Computed values

| crystal | symmetry | method | remark | mixing energy relative to Nb3Co8 and Nb3Ni8 in the C2/m structure [meV atom⁻¹] |
|---|---|---|---|---|
| Nb3Co5Ni3 | Cm, No. 8 | LDA | doubtful: it includes the strain energy of another functional's geometry | 14.62 |